Simulation summary

Task: estimate the r2SCAN+SOC result for NiO2F(110) (C2221, No. 20) (4.0 Å film) (remark: doubtful: it includes the strain energy of another functional's geometry).
Answer: γ_surf 0.44 J/m^2

Q: What does PET-OMAD-S (machine-learned potential) give for KTiPSe5(110) (C2/m, No. 12) (13.5 Å film)?
A: The γ_surf is 0.32 J/m^2.

Q: What does DFT (LDA) give for La2SbO2(100) (I4/mmm, No. 139) (8.0 Å film) (remark: doubtful: it includes the strain energy of another functional's geometry)?
A: The γ_surf is 0.92 J/m^2.

Q: What does r2SCAN+rVV10 give for the (100) surface of Ca4PbTe5 (I4/mmm) (9.0 Å film)?
A: The γ_surf is 0.69 J/m^2.

Task: estimate the PBEsol+D3 result for Ga4AlN3P2(100) (C2, No. 5) (3.8 Å film) (remark: doubtful: it includes the strain energy of another functional's geometry).
Answer: γ_surf 1.79 J/m^2

Q: What does DFT-r2SCAN give for Pb6Se5(010) (C2/m, No. 12) (12.6 Å film)?
A: The γ_surf is 0.30 J/m^2.

Task: estimate the r2SCAN+SOC result for the (010) surface of Sc5SeS5 (P-1) (10.9 Å film) (remark: doubtful: it includes the strain energy of another functional's geometry).
Answer: γ_surf 1.54 J/m^2

Task: estimate the DFT-PBEsol result for CoAgAl2(100) (I-4m2, No. 119) (11.0 Å film).
Answer: γ_surf 1.72 J/m^2

Task: estimate the r2SCAN+rVV10 result for ScAlTa2O8(010) (Cmmm, No. 65) (10.1 Å film).
Answer: γ_surf 0.82 J/m^2

Q: What does SevenNet-0+D3(BJ) (machine-learned potential) give for CuBO2(110) (I-42d, No. 122) (15.2 Å film)?
A: The γ_surf is 0.78 J/m^2.

Q: What does DFT-r2SCAN give for BaZrP2(11-20) (R-3m, No. 166) (7.8 Å film)?
A: The γ_surf is 0.79 J/m^2.

Task: estimate the PET-OMAD-S (machine-learned potential) result for the (100) surface of BaCuSi (P4/nmm) (10.4 Å film).
Answer: γ_surf 0.64 J/m^2